DFT results

[r²SCAN] ordered CuGa0.5Al0.5O2 (P-3m1, trigonal): magnitude of CQ(Ga) = 8.49 MHz, highest zero-field quadrupole resonance frequency of the Ga nuclei = 4.24 MHz, Vzz(Al) = 1.24 ×10²¹ V/m², (Vxx − Vyy)/Vzz at the Al site = 0.00, magnitude of CQ(Al) = 4.38 MHz, highest zero-field quadrupole resonance frequency of the Al nuclei = 1.31 MHz
[r²SCAN+U] NaCaNpCl6 (P-31c): magnitude of CQ(Ca) = 0.801 MHz, highest zero-field quadrupole resonance frequency of the Ca nuclei = 0.172 MHz, Vzz(Cl) = -4.15 ×10²¹ V/m², (Vxx − Vyy)/Vzz at the Cl site = 0.42, magnitude of CQ(Cl) = 8.20 MHz, highest zero-field quadrupole resonance frequency of the Cl nuclei = 4.22 MHz
[r²SCAN+rVV10] CaLa2Se4 (Cmcm, orthorhombic): magnitude of CQ(La) = 19.0 MHz, highest zero-field quadrupole resonance frequency of the La nuclei = 4.03 MHz
[r²SCAN] Ti2TaNi2Al5 (P4/mbm, tetragonal): magnitude of CQ(Ta) = 403 MHz, highest zero-field quadrupole resonance frequency of the Ta nuclei = 86.3 MHz, Vzz(Ni) = -3.10 ×10²¹ V/m², (Vxx − Vyy)/Vzz at the Ni site = 0.39, magnitude of CQ(Ni) = 12.1 MHz, highest zero-field quadrupole resonance frequency of the Ni nuclei = 6.22 MHz
[r²SCAN] LaGaSn2 (P4/mmm, tetragonal): magnitude of CQ(Ga) = 25.5 MHz, highest zero-field quadrupole resonance frequency of the Ga nuclei = 12.8 MHz, Vzz(Sn) = 15.9 ×10²¹ V/m², (Vxx − Vyy)/Vzz at the Sn site = 0.62
[r²SCAN] Ni2PdSi4 (R-3m, rhombohedral): magnitude of CQ(Pd) = 191 MHz, highest zero-field quadrupole resonance frequency of the Pd nuclei = 57.3 MHz
[r²SCAN+U] LaCuNb2O7Cl (Pbam, orthorhombic): magnitude of CQ(Cu) = 55.1 MHz, highest zero-field quadrupole resonance frequency of the Cu nuclei = 27.6 MHz, Vzz(Nb) = -2.60 ×10²¹ V/m², (Vxx − Vyy)/Vzz at the Nb site = 0.25, magnitude of CQ(Nb) = 20.1 MHz, highest zero-field quadrupole resonance frequency of the Nb nuclei = 3.34 MHz
[r²SCAN+U] MnAlO(PO4) (P2_1/c, monoclinic): magnitude of CQ(Al) = 5.46 MHz, highest zero-field quadrupole resonance frequency of the Al nuclei = 1.58 MHz, Vzz(P) = 1.25 ×10²¹ V/m², (Vxx − Vyy)/Vzz at the P site = 0.12